- acid hydrolysis of the Si–F bond in Si(OH)₃-F by aqueous H₃O⁺, 3 further explicit waters, etchant at 1 mol/L, associative path: DLPNO-CCSD(T)/CBS//B3LYP-D4 plus ωB97M-V/SMD solvation (remark: this method missed its lab check; the change with temperature is unreliable; probably too high, as the hydronium must stay beside the bond) base-10 logarithm of the per-bond Eyring rate in s⁻¹ at 80 °C and an etchant concentration of 1 mol L⁻¹ -4.9, base-10 logarithm of the per-bond Eyring rate in s⁻¹ at 160 °C and an etchant concentration of 1 mol L⁻¹ -3.4
- an adlayer of SiH3 on Co/Si-terminated CoSi(100), 1.17 nm² cell: RPBE//rev-vdW-DF2 (remark: not checked against measurements) average formation energy per adsorbed species at 6.8 per square nanometre, relative to SiH₄ and H₂ in the gas phase -0.23 eV, average formation energy per adsorbed species at 8.5 per square nanometre, relative to SiH₄ and H₂ in the gas phase 0.16 eV
- CH₃NH* dissociation to CH₃* and NH* on the Si termination of ZrSi₂(021) (c < a < b setting): r2SCAN+rVV10//rev-vdW-DF2 (remark: not checked against measurements) reaction energy with each species adsorbed separately -0.84 eV
- reaction Ni(cyclo[CCHCHCHCH])(CH2CHCH2)* → Ni(CH2CHCH2)* + cyclo[CCHCHCHCH]* on Ni-terminated δ-Ni2Si(100) (axes b < a < c): r2SCAN+rVV10//rev-vdW-DF2 (remark: the same calculation in rev-vdW-DF2 missed its lab check) activation barrier relative to the adsorbed reactant 0.51 eV
- the reaction cyclo[C(CH2CH3)(SiH2)CHCHCHCH]* → cyclo[C(CH2CH3)(SiH)CHCHCHCH]* + H* on Ni/Si-terminated NiSi(010) (axes b < a < c): harmonic transition-state theory on rev-vdW-DF2 (remark: this method missed its lab check on barriers) log10(kf/s⁻¹) at 200 °C 10.3, log10(kf/s⁻¹) at 300 °C 10.9, log10(kf/s⁻¹) at 400 °C 11.2, log10(k_rev/s⁻¹) at 300 °C, per site at unit coverages 8.9
- Au2Al in Pnma, r2SCAN structure, axes b < a < c: hybrid DFT (HSE06) mean Fermi velocity vF 11.9 ×10⁵ m/s
- splitting of a free PtF₂ molecule into neutral PtF and F fragments: ωB97M-V//ωB97X-D3(BJ) (remark: not checked against measurements) bond dissociation energy (BDE) at 0 K 4.37 eV
- Al–Cl pair (neutral atoms, isolated), lowest electronic state found, relative to the separate atoms: scalar-relativistic ωB97M-V (remark: not checked against measurements) interatomic potential at 0.125 Å 11141.0 eV, interatomic potential at 0.15 Å 8161.3 eV, interatomic potential at 0.2 Å 4739.9 eV, interatomic potential at 0.25 Å 2979.3 eV, interatomic potential at 0.3 Å 2007.7 eV, interatomic potential at 0.35 Å 1439.1 eV
- CHCCC adspecies on the Al termination of CuAl₂(001) (theta phase): rev-vdW-DF2 (remark: this method missed its lab check) formation energy ΔEf with respect to gaseous CH₄ and H₂ 6.11 eV
- polar orthorhombic (Pca21) Hf0.5Zr0.5O2 with Gd on 6.25% of the cation sites, Si on 3.12% of the cation sites and compensating vacancies on 1.56% of the O sites, stress-free, one quasi-random Zr15Hf14Gd2SiO63 cell, uniform polarization reversal through the tetragonal structure: DFT (r2SCAN) (remark: the same calculation in r2SCAN+rVV10 missed its lab check; real films switch at far lower fields) intrinsic coercive field from max. dE/dP along the path, forward switching 7.1 MV/cm, Ec,int from the path's maximum slope, backward direction 5.6 MV/cm
- bare TiN(100) slab, dicarbonyl(methylcyclopentadienyl)(nitrosyl)molybdenum adsorbed on a full inhibitor layer of acetylacetone (enol) (bound by Hacac → C5H7O2* + ½ H2; 3.4 per nm²), less one molecule per cell,, 1.78 nm² cell: r2SCAN+rVV10 (remark: not checked against measurements; it binds more strongly between the inhibitors) molecular E_ads, negative for exothermic adsorption -0.59 eV
- gas-phase reaction Ir(MeCp)(chd) + H2O → Ir(OH)(chd) + MeCpH, chd: 1,3-cyclohexadiene: ωB97M-V//PBE0-D3(BJ) (remark: not checked against measurements; the saddle lies below the separated products; the barrier from the reactants' complex may be much higher) one-step barrier height in enthalpy at 298 K with respect to the free reactants 167.1 kJ/mol, Δ‡G (one step, 298 K, 1 bar, from separated reactants) 212 kJ/mol, Δ‡G (one step, 500 K, 1 bar, from separated reactants) 244 kJ/mol, Δ‡G (one step, 700 K, 1 bar, from separated reactants) 276 kJ/mol
- low-density amorphous InGaZnO₄ (5.24 g/cm³), O atom (bonded to 1 In, 1 Ga and 2 Zn; 3.31 Å from the defect) at interstitial H (charge +1; as a hydroxyl; nearest metals Ga at 2.5 Å, Zn at 2.5 Å, Zn at 2.9 Å, In at 3.1 Å and In at 3.4 Å): LAK on r2SCAN geometries (remark: such values missed their lab check; a learned potential made the glass) electric quadrupole coupling constant C_Q of the O-17 nucleus 2.52 MHz
- SiCl₃ adspecies on the Si termination of CoSi₂(111): optB88-vdW//rev-vdW-DF2 (remark: the same calculation in rev-vdW-DF2 missed its lab check) reaction energy to form it from the gases HCl, SiH₄ and H₂ -3.55 eV
- reaction of the silicon oxynitride model cluster Si(OSiH₃)₂(NH₂)-NHSiH₃ with HF in water to break the Si–N bond, 3 further explicit waters, etchant at 1 mol/L, associative path: ωB97M-V/C-PCM//B3LYP-D4 (remark: this method missed its lab check; probably overstates the barrier, as another protonated group would leave first; ωB97M-V's Si-N barriers are far below those from measured etch rates) effective activation Gibbs energy at 25 °C (maximum rise above the lowest preceding minimum, reactants included) 52.1 kJ/mol, base-10 logarithm of the per-bond Eyring rate in s⁻¹ at 25 °C and an etchant concentration of 1 mol L⁻¹ 3.7
- amorphous oxide of In and Zn in the atomic ratio 2:1, In atom (bonded to 6 O; 3.77 Å from the defect) at interstitial H (charge -1; as H on metal; nearest metals In at 1.8 Å, In at 2.1 Å, In at 2.7 Å, Zn at 3.1 Å and Zn at 3.4 Å): DFT (r2SCAN) (remark: such values missed their lab check, which had only other elements; a learned potential made the glass; usually not the lowest form at this charge) ¹¹⁵In NQCC (C_Q) -221 MHz, EFG tensor asymmetry 0.77
- hydroxylated monoclinic ZrO2(-111), with 4.5 bridging OH per nm², reaction Ru(chd)(CO)3 → Ru(chd)(CO)2* + CO (Ru(chd)(CO)3 = tricarbonyl(1,3-cyclohexadiene)ruthenium), 1.33 nm² cell, gas at 10 Pa: transition-state theory on optB88-vdW//r2SCAN+rVV10 (remark: r2SCAN+rVV10 missed its lab check on sticking probabilities) log10 of the net rate per site in s⁻¹ at 150 °C, for this reaction in the absence of competing ones -6.8, log10 of the net rate per site in s⁻¹ at 250 °C, for this reaction in the absence of competing ones -5.8, log10 of the net rate per site in s⁻¹ at 350 °C, for this reaction in the absence of competing ones -5.1, log10 of the net rate per site in s⁻¹ at 450 °C, for this reaction in the absence of competing ones -4.6
- gas-phase reaction CH3N(CH3)CH2CHNCH3 → HN(CH3)2 + CH2CHNCH2: ωB97M-V//PBE0-D3(BJ) in PySCF (remark: not checked against measurements) heat of reaction, ΔH, at 298 K 85.2 kJ/mol
- dissociative electron capture by gaseous TaOBr to give TaO⁻ and atomic bromine: CCSD(T)//ωB97X-D3(BJ) (remark: not checked against measurements; a ground state's spin is unsure) Eth (thermochemical, 0 K) 2.66 eV
- amorphous Al2O3 with 7.2 OH per nm², reaction [C8H17S]* + MoCl5 → Cl* + [C8H17S]MoCl4 at a full inhibitor layer of 1-octanethiol (bound by OctSH + OH* → C8H17S* + H2O; 4.5 per nm²), 1.11 nm² cell, gas at 10 Pa: transition-state theory on HSE06-D3(BJ)//r2SCAN+rVV10 (remark: not checked against measurements; from a constrained structure, not a true saddle; its electronic state is in doubt; one patch of a glass that a learned potential made; the slab has a lower form; the top may be a constrained point on the way into the layer; with estimated vibrations) Arrhenius activation energy of the reaction from the adsorbed state at 400 °C 0.56 eV, log10 k_fwd (k_fwd in s⁻¹, adsorbed reactant) at 400 °C 8.0
- reaction RhF6(g) + 2 NH3(g) → Rh(s) + N2(g) + 6 HF(g): RPBE//rev-vdW-DF2 (remark: this method missed its lab check, putting depositions too far uphill) electronic energy change of the reaction, ΔE -5.74 eV, reaction free energy ΔG(T = 200 °C, pi = 1 bar for each gas) -8.65 eV, reaction free energy ΔG(T = 300 °C, pi = 1 bar for each gas) -9.20 eV, reaction free energy ΔG(T = 400 °C, pi = 1 bar for each gas) -9.76 eV
- bare Ag(111), ordered monolayer of the phosphonic acid C18H39O3P (R-PO(OH)2 → RPO3H* + ½ H2, R = octadecyl), 3.97 molecules per nm², 2 per cell: rev-vdW-DF2 tail gauche bond count 0 per cell, number of adsorbate–surface bonds averaged over the molecules 3 per molecule, average length of the bonds between the molecule's oxygen and surface silver 2.41 angstrom
- a-In–Ga–Zn–O with cation ratio In:Ga:Zn = 3:1:2, In atom (bonded to 5 O; 2.90 Å from the defect) at interstitial H (charge +1; as a hydroxyl; nearest metals Zn at 2.5 Å, Ga at 2.5 Å, In at 2.6 Å, In at 2.8 Å and In at 2.9 Å): DFT (r2SCAN) (remark: such values missed their lab check, which had only other elements; a learned potential made the glass) ¹¹⁵In NQCC (C_Q) -314 MHz, EFG tensor asymmetry 0.46
- rutile GeO₂ in #136, B interstitial defect (Bᵢ): DD-RSH-CAM closest boron–oxygen distance, charge state +3 1.48 angstrom, closest boron–oxygen distance, charge state +1 1.48 angstrom
- quartz (SiO₂) in #154, Cu interstitial defect (Cuᵢ), charge 0, spin 1/2, about C2 symmetry, nucleus: O with 2 Si at 1.61 to 1.62 Å, 3.01 Å from the atom with the most spin, mean of 2 alike: PBEsol on HSE06 geometries (remark: this charge is never the stable one) ¹⁷O Fermi contact term -9.15 MHz, ¹⁷O axial hyperfine parameter b with A∥ = a + 2b -0.52 MHz, ¹⁷O CQ -5.05 MHz, net unpaired spin inside the atomic Voronoi polyhedron 0.008 electrons
- the gas-phase ligand exchange Rh(CH2CHCH2)(CO)2 + Zn(C2H5)2 → Rh(C2H5)(CO)2 + Zn(CH2CHCH2)(C2H5): PBE0-D3(BJ)//ωB97X-D3(BJ) (remark: not checked against measurements) reaction enthalpy ΔHr (298 K) 92.5 kJ/mol
- gaseous HCOF⁻, doublet, anion of: formyl fluoride: ωB97X-D3(BJ) (remark: the ion is at best metastable) carbon–oxygen distance 1.246 angstrom, carbon–hydrogen distance 1.118 angstrom, carbon–fluorine distance 1.515 angstrom, angle subtended at C by F and H 101 deg, angle subtended at C by F and O 115 deg, angle subtended at C by H and O 121 deg
- bare (10-10) surface of wurtzite ZnO, ligand transfer O* + Hhfac → O-H* + hfac*, which hands hfac to a top Zn atom (originally bonded to 3 O), 1.34 nm² cell: rev-vdW-DF2//r2SCAN+rVV10 (remark: not checked against measurements) pre-reaction adsorption energy, negative for a bound state -1.00 eV, product energy with respect to the separated reactants -2.03 eV, reaction energy (from the separated reactants to the product, in the surface's lowest form found) -2.17 eV
- the reaction H2* + F* → HF* + H* on Si/Ti-terminated C54-TiSi2(131) (axes a < b < c): RPBE//rev-vdW-DF2 transition-state energy relative to the separately adsorbed reactants 1.55 eV
- adsorbed Si(CH₃)₃(OC(CH₃)(CHC(CH₃)(O))) species on the (111) facet of Cu: r2SCAN+rVV10//rev-vdW-DF2 (remark: the same calculation in rev-vdW-DF2 missed its lab check) E_ads (negative if bound) -1.37 eV, formation energy referenced to gas-phase CH₄, H₂O, SiH₄ and H₂ 5.07 eV
- the gas-phase ligand exchange WH2Cp2 + Al(CH3)2Cl → WHCp2Cl + AlH(CH3)2: PBE0-D3(BJ)//ωB97X-D3(BJ) (remark: not checked against measurements; the saddle lies below the separated products) enthalpy barrier at 298 K with respect to the free reactants on the singlet potential energy surface 95.8 kJ/mol
- the aqueous cleavage of the Si-Si bond of SiH2-SiH2 in the ring SiH2(SiH2)4 (a cluster model of amorphous silicon) by F⁻, 3 further explicit waters, etchant at 1 mol/L, associative path: LC-ωPBE-D3(BJ)/SMD//B3LYP-D4 (remark: this method missed its lab check) free energy of the pre-reaction complex with respect to the isolated reactants at 25 °C 20.6 kJ/mol, activation free energy from the separated reactants to the first transition state (Si–F bond formation) at 25 °C 65.5 kJ/mol, ΔG for forming the first intermediate, an adduct, from the separate reactants at 25 °C 58.2 kJ/mol, ΔG of the second intermediate vs. separated reactants (bond broken, new group bound to the center, 25 °C) 96.4 kJ/mol, relative free energy ΔG of the bond-cleaved intermediate Int3 bearing a new group on the centre at 25 °C (separated reactants taken as zero) 92.7 kJ/mol, TS4 Gibbs energy ΔG referenced to the separate reactants at 25 °C (transfer of hydrogen) 99.0 kJ/mol